1. theta-copper dialuminide(211): r²SCAN surface energy γ 1.25 J m⁻²
2. In2Se5(20-1) in C2/m: r²SCAN+rVV10 IP 5.63 eV
3. HfSn6Te8 in R-3: r²SCAN+rVV10 interlayer slip barrier per unit area 6.61 meV Å⁻², sliding barrier ΔE_slide (larger value if there are two inequivalent gaps) 6.61 meV Å⁻²
4. Ni3CuN(111) in Pm-3m: r²SCAN surface energy γ 1.94 J m⁻²
5. ZnRuO4 in Cmmm: r²SCAN+rVV10 volume per atom 10.5 Å^3/atom
6. CaPd3Ge2 in C2/m: r²SCAN magnetization M 0.00 μB/atom
7. rocksalt yttrium(III) nitride: r²SCAN+rVV10 shear modulus 131 GPa, E 314 GPa
8. Sr3Mg4Si4 in Immm, F interstitial: r²SCAN binding energy (BE) of one additional F atom 4.68 eV, V(host + one F atom) − V(host) 11.5 Å3, difference in total cell magnetic moment (with minus without one interstitial F atom) 0.00 μ_B
9. Ag2HgSnSe2S2 in C2: HSE06 computed direct gap E_g^dir 0.75 eV
10. Hf2Al(101) in I4/mcm: PBEsol surface energy γ 1.96 J m⁻²
11. DyNiGa2 in Cmcm: r²SCAN volume per atom 17.0 Å^3/atom
12. α-thorium(IV) silicate, neutral vacancy on the O sublattice, O-rich growth conditions: HSE06 E_f 6.13 eV
13. PrAl2Si2 in P-3m1: r²SCAN (remark: 4f moments left out) magnetization M 0.00 μB/atom
14. orthorhombic Ba2SiO4 in Pnma: r²SCAN+rVV10 energy separation to the next conduction band at the CBM 0.26 eV, minimum VB1–VB2 splitting over states near the VBM 0.00 eV, smallest principal effective mass of holes 1.52 m_e, effective hole mass m_h* along the direction of largest mass 28.73 m_e, energy separation between the VBM and the opposite-spin valence band edge 0.00 eV, VB1–VB2 splitting at the VBM 0.09 eV
15. Sr2GaN(150) in Cmcm: r²SCAN vacuum work function 2.53 eV
16. VSCl in C2/m: HSE06+D3 (remark: the magnetic order is undecided) magnetization M 0.67 μB/atom
17. CdSiN2 in Pna21: an optimally tuned hybrid with spin-orbit coupling computed bandgap 3.23 eV
18. Ni9GaB8(010) in Cmcm, spin-unpolarized: r²SCAN vacuum work function 4.94 eV
19. PbMg7Zn16S24 in Pm, (10-1) surface: r²SCAN surface energy γ 0.46 J m⁻²
20. Zr3NbO(310) in Pm-3m: r²SCAN vacuum work function 3.26 eV
21. Sr2SmNbO6(001) in P2_1/c: r²SCAN (remark: from the mean of two faces 1.3 eV apart; 4f levels left out) semilocal ionization energy 5.06 eV, semilocal electron affinity χ = E_vac − E_C 1.25 eV
22. Nb5Se2 in I4/mmm, (001) surface: r²SCAN+rVV10 vacuum work function 4.14 eV
23. AgMg2GaTe4 in I-42m, Na interstitial: r²SCAN+rVV10, against HSE06's band edges donor transition level below the conduction band minimum 0.45 eV, deepest defect transition level, from the nearer of the VBM and CBM 0.45 eV
24. Sr7PbW16O48 in C2/m: r²SCAN+U volume per atom 14.4 Å^3/atom
25. RaMg2Pt in Cmcm: r²SCAN+rVV10 magnetization M 0.00 μB/atom
26. zinc-blende GaP in F-43m, (110) surface: HSE06, as a correction to r²SCAN+rVV10 HSE06-calculated ionization energy (IE) 5.72 eV, EA (HSE06) 3.51 eV; vs expt.: ionisation energy 5.98 eV (single crystal, (110) face, 1x1 surface), electron affinity 3.45 eV (single crystal, (110) face, cleaved surface, approximate preliminary value, photoemission)
27. magnesium metaborate in C2/c, neutral vacancy on the B sublattice, B-rich growth conditions: r²SCAN E_f 10.36 eV
28. Cs3InO3 in P2_1/c: an optimally tuned hybrid (PBE-based, with a spin-orbit correction) computed difference between the minimum direct gap and the fundamental gap with the optimally tuned hybrid functional 0.01 eV
29. Ca7CrSi8Te8O48 in C2: r²SCANh crystal density 4.67 g/cm3, energy relative to the most stable decomposition products 51 meV atom⁻¹
30. As2TeSe2 in P21/c: r²SCAN+rVV10 bulk modulus 21 GPa
31. LiIrSn4 in I4/mcm: r²SCAN+rVV10 degree of elongation of the equilibrium particle shape 1, flatness of the equilibrium crystal shape 1.2, Wulff area fraction of the main facet family 20 %, weighted surface energy γ̄ (Wulff shape) 0.88 J m⁻², E_form (5 nm NP) -0.172 eV/atom, ECS sphericity 0.96
32. MgNiIr(101) in Imma: r²SCAN vacuum work function 3.28 eV